Computed values

Calculations on rocksalt cesium iodide with TPSS (remark: doubtful: it includes the strain energy of another functional's geometry) yield an energy relative to the CsCl-type phase of -35.06 meV/atom.
Calculations on cesium bromide (CsBr) [#194] (starting from the P63/mmc structure) with SCAN+rVV10 yield an energy relative to the CsCl-type phase of 47.87 meV/atom.
Calculations on NiAl [C2/m] with RPA@r2SCAN yield an energy relative to the CsCl-type phase of 61.77 meV/atom.
Calculations on L10 PdCu [#123] with RPA@r2SCAN yield an energy relative to the CsCl-type phase of 4.06 meV/atom.